{"compound": "diamond cubic Si", "space_group": "Fd-3m", "system": "Au on Si's site next to Sn on Si's site, charge -1, atom: Au with 3 Si at 2.36 Å and 1 Sn at 2.64 Å, part of the defect", "method": "r²SCAN ΔSCF", "remark": "such values missed their lab check, which had only other elements; the reference defect: the ground state's spin is unsure; one k-point can split like atoms by about 0.3 eV; the frozen core may make Au's shifts too large", "initial-state Au 4f binding-energy shift with respect to the Au_Si defect with charge -1 [eV]": -0.22}